First-principles data

| Compound | Symmetry | System | Method | Computed energy of the absorption threshold above the fundamental gap [eV] | Refractive index at 589 nm | Birefringence at a wavelength of 589 nm |
|---|---|---|---|---|---|---|
| triclinic Hg₃Cd₈SnS₁₂ | #1 | gap: HSE06, wavelength: 589, thickness: 500 | an independent-particle absorption spectrum (r²SCAN, shifted to HSE06's gap) | 0.39 | 2.60 | 0.216 |
| delafossite CuInO2 | R-3m | gap: HSE06, wavelength: 589, thickness: 500 | an independent-particle absorption spectrum (r²SCAN, shifted to HSE06's gap) | 1.40 | 2.15 | 0.195 |